Calculated properties

We ran r²SCAN+rVV10 on LaBiS [P4/nmm] and found that its mass per unit volume is 7.59 g cm⁻³, its decomposition energy (negative if stable) is -26 meV atom⁻¹, its E_coh per atom is 5.02 eV/atom and its total DOS at the Fermi energy is 0.11 per eV per atom.
When TlAg7CuMg16Ga7S32 [P-42m] is calculated with r²SCANh, the mass per unit volume is 3.44 g cm⁻³.
When Zr5CSb3 [Pnma] is calculated with r2SCAN, the mass per unit volume is 5.49 g cm⁻³, the decomposition energy (negative if stable) is 188 meV atom⁻¹, the E_coh per atom is 5.55 eV/atom and the total DOS at the Fermi energy is 0.45 per eV per atom.
When FeGa7N8 [P3m1] is calculated with r2SCAN, the mass per unit volume is 5.94 g cm⁻³ and the E_coh per atom is 4.46 eV/atom.
When BeReON2H [R3m] is calculated with r²SCAN+rVV10, the mass per unit volume is 8.25 g cm⁻³.
When Rb2GeBr4 [P4_2/m] is calculated with r2SCAN, the mass per unit volume is 3.22 g cm⁻³ and the E_coh per atom is 2.90 eV/atom.
When Li2Mg3Ge2Se8 [P21/m] is calculated with r2SCAN, the mass per unit volume is 4.21 g cm⁻³, the decomposition energy (negative if stable) is 47 meV atom⁻¹ and the E_coh per atom is 3.40 eV/atom.
When Ca3Si2Se6 [C2/m] is calculated with r2SCAN, the mass per unit volume is 3.52 g cm⁻³, the decomposition energy (negative if stable) is 11 meV atom⁻¹ and the E_coh per atom is 4.27 eV/atom.